Calculated properties

Compound  Space group  Functional  Energy difference E(lowest other structure found) − E(crystal) with both relaxed by an ML potential instead of DFT [meV per atom]
PbCu3S4  I-42m  a learned potential  -26